At the MACE-MPA-0 (machine-learned potential) level, Ba3OS2 (P-3m1) (remark: without LO-TO splitting) shows a highest phonon wavenumber at q = 0 (without LO–TO splitting) of 295 cm⁻¹.